When dissociative electron ionisation of an isolated SiI molecule into Si⁺, neutral I and 2 outgoing electrons is calculated with PBE0-D3(BJ)//ωB97X-D3(BJ) (remark: not checked against measurements), the thermochemical threshold Eth(0 K) is 11.33 eV.

When the reaction Ti(NMe2)4 → Ti(NMe2)3* + NMe2* (Ti(NMe2)4 = tetrakis(dimethylamido)titanium) at a full inhibitor layer of bis(dimethylamino)dimethylsilane (bound by SiMe2(NMe2)2 → SiC6H17N2* + ½ H2; 1.9 per nm²) on bare Ru(0001) (1.57 nm² cell, gas at 10 Pa) is calculated with transition-state theory on r2SCAN+rVV10 (remark: not checked against measurements; a structure isn't fully relaxed; from a constrained structure, not a true saddle; the final products' energy is unknown; the inhibitors move aside, over an unknown barrier; with estimated vibrations), the log10(r_net / s⁻¹) per site at 150 °C, competing reactions neglected is -31.5, the log10(r_net / s⁻¹) per site at 250 °C, competing reactions neglected is -26.8 and the log10(r_net / s⁻¹) per site at 350 °C, competing reactions neglected is -23.6.

We ran r²SCAN on an O atom (bonded to 2 Ga and 2 Zn; 3.47 Å from the defect) at an O vacancy holding one H (charge +1; as H on metal; the missing O was bonded to 2 Ga and 2 Zn; nearest metals Zn at 1.6 Å, Zn at 1.9 Å, Ga at 3.1 Å, Zn at 3.1 Å and Ga at 3.2 Å) in amorphous GaZnO_x (Ga/Zn = 1/1) (remark: not checked against measurements; a learned potential made the glass; includes a lasting rearrangement of the glass; without the cell's charged background, about 0.2 eV higher per unit of positive charge; with the core hole its sign may differ) and found that its O 1s BE shift (initial state only) vs. mean O BE of the defect-free film is 0.28 eV and its change in the atom's initial-state O 1s binding energy on introducing the defect is 0.17 eV.

When SiF4_ad → SiF3_ad + F_ad on δ-Ni2Si (100) (Ni-terminated, axes b < a < c) is calculated with harmonic transition-state theory on rev-vdW-DF2 (remark: this method missed its lab check on barriers), the log10 k_fwd (s⁻¹) at 200 °C is 2.8, the log10 k_fwd (s⁻¹) at 300 °C is 4.4, the log10 k_fwd (s⁻¹) at 400 °C is 5.5, the lg(k_rev/s⁻¹) at 300 °C, site-normalised, unit coverages is 3.2 and the log10 of the reactive sticking coefficient at 300 °C is -8.5.

We ran ωB97M-V//ωB97X-D3(BJ) on gaseous InO⁺ (triplet, in loosely held pieces, cation of: indium monoxide) (remark: the singlet is spin-contaminated, so the true gap is probably about twice this) and found that its electronic energy of the singlet state with respect to the triplet state is 0.60 eV.

When the gas-phase dissociation tBuSH → tBu + SH (parent molecule: tert-butanethiol) is calculated with r2SCAN-D4//ωB97X-D3(BJ) (remark: not checked against measurements), the 0 K bond dissociation energy is 2.74 eV.

We ran r2SCAN+rVV10 on N,N'-dimethyl-2,4-pentanediimine (enamine) adsorbed on α-cristobalite SiO2(101) with 4.9 single silanols per nm² (coverage 0.61 per nm², intact) (remark: at best metastable, as a reacted form is lower in r2SCAN+rVV10) and found that its smallest H-acceptor separation among surface-donated O-H···N hydrogen bonds is 1.59 Å, its largest Δr(N–H) upon adsorption is -0.020 Å, its largest Δr(C–N) upon adsorption is 0.011 Å and its largest change in C–C bond distance upon adsorption is 0.010 Å.

We ran PBE0-D3(BJ)//ωB97X-D3(BJ) on the gas-phase ion-pair formation e⁻ + InMe(NH3) → InMe⁻ + NH3⁺ + e⁻ (remark: not checked against measurements) and found that its thermochemical threshold Eth(0 K) is 10.13 eV.

We ran RPBE + dilute-defect thermodynamics on the Zr vacancy (V(Zr)) in orthorhombic ZrSi (zirconium monosilicide) (space group Cmcm) (remark: the same calculation in r2SCAN missed its lab check on diffusion in compounds) and found that its effective formation energy at 300 °C in the stoichiometric crystal is 2.10 eV, its apparent activation energy of defect formation at 300 °C for a 0.2 at.% Si excess is 0.66 eV and its apparent activation energy of defect formation at 300 °C for a 0.2 at.% Zr excess is 4.20 eV.

We ran transition-state theory on optB88-vdW//r2SCAN+rVV10 on the reaction RuCp2 → Ru(C5H5)* + C5H5* (RuCp2 = bis(cyclopentadienyl)ruthenium) on amorphous HfO2 with 6.7 OH/nm² (10 Pa gas pressure, 1.19 nm² cell) (remark: r2SCAN+rVV10 missed its lab check on sticking probabilities; a higher saddle may lie on the way; a lower path may exist; crowded by its periodic images; one patch of a glass that a learned potential made; the product can fall back, so it assumes a further step that takes 1 s; the saddle covers only part of the step; the saddle may be that of another motion; with estimated vibrations) and found that its log10(r_net / s⁻¹) per site at 150 °C, competing reactions neglected is -24.1, its log10(r_net / s⁻¹) per site at 250 °C, competing reactions neglected is -21.8, its log10(r_net / s⁻¹) per site at 350 °C, competing reactions neglected is -20.5 and its log10(r_net / s⁻¹) per site at 450 °C, competing reactions neglected is -19.6.

When an isolated 0.64 nm thick (100) slab of cubic TiN (titanium nitride) (space group Fm-3m) (3 layers of atoms, upper face decorated with ordered hydrogen adatoms (5.6 nm⁻²), J ∥ [011], T = 300 K, decomposed by projected weight in spheres around the atoms) is calculated with r²SCAN (remark: the adsorbed layer is unstable against desorbing as molecules), the ballistic conductance projected onto the H adsorbate, normalized to the total is 0.0 %, the G_layer/G_total (ballistic, layer 1 from the top, Ti/N) is 21.2 %, the G_layer/G_total (ballistic, layer 2 from the top, Ti/N) is 41.4 % and the G_layer/G_total (ballistic, layer 3 from the top, Ti/N) is 37.4 %.

We ran optB88-vdW//rev-vdW-DF2 on Ir(EtCp)(chd) adsorbed on Ir(111) precovered with 5.0 O per nm² (1.61 nm² cell, chd: 1,3-cyclohexadiene) (remark: the same calculation in rev-vdW-DF2 missed its lab check on clean surfaces; an adsorbed state may be short-lived) and found that its Ead (negative = bound) is -1.48 eV and its adsorption energy penalty vs. the clean surface (positive = weaker binding) is -0.08 eV.

We ran PBEsol ΔSCF on HSE06 geometries on an O atom (bonded to 2 Si at 1.66 to 1.68 Å and 1 Hf at 2.71 Å; 2.3 Å into the amorphous SiO2 from the SiO2/HfO2 interface nearest the channel's upper face) in a stack of HfO2/nitrided SiO2 on Si(001) (remark: atoms' shifts narrowly missed their lab check; one small model of the interface) and found that its O 1s photoelectron peak shift in binding energy, zeroed at the mean line within the amorphous SiO2 film on the channel's upper side is 0.17 eV, its initial-state O 1s CLS vs. the mean line inside a-SiO2 on the upper channel face is 0.44 eV and its final-state contribution to the O 1s core-level shift relative to the mean line inside the amorphous SiO2 on the upper face of the channel is -0.27 eV.

When a Zn atom (bonded to 4 O; to 5 O without the defect; 2.32 Å from the defect) at an O vacancy (charge +2; the missing O was bonded to 3 In and 1 Zn; nearest metals In at 2.2 Å, Zn at 2.3 Å, In at 2.4 Å, In at 2.6 Å and Ga at 3.1 Å) in amorphous-phase InGaZnO4 is calculated with HSE06 on r2SCAN geometries (remark: such values missed their lab check; a learned potential made the glass), the C_Q(⁶⁷Zn) is -20.7 MHz.

When the aqueous cleavage of the Si-N bond of Si(NH2)2(OH)-N(SiH3)2 (a cluster model of silicon nitride) by HF (3 further explicit waters, etchant at 1 mol/L, associative path) is calculated with ωB97M-V/SMD//B3LYP-D4 (remark: this method missed its lab check), the ΔE_elec of the product complex vs. separated reactants is -142.8 kJ/mol.

When an As dangling bond (backed by one As, one Ga and one In) near the interface of Al2O3 on As-terminated In0.5Ga0.5As(001) (1.4 Å into the In0.5Ga0.5As from interface 2, the lower As-terminated (001) face of In0.5Ga0.5As against Al2O3, total charge -1, reaction: As-H + H in a bond of the channel → bare As + H2) is calculated with HISS (remark: one path at one site in one model; the bonds that change differ from those named; not checked against measurements), the energy of the initial state relative to the neutral dangling bond alone, H2 in the gas and an electron at the conduction edge of In0.5Ga0.5As is -0.68 eV, the energy of the transition state relative to the neutral dangling bond alone, H2 in the gas and an electron at the conduction edge of In0.5Ga0.5As is 0.91 eV and the energy of the final state relative to the neutral dangling bond alone, H2 in the gas and an electron at the conduction edge of In0.5Ga0.5As is -0.51 eV.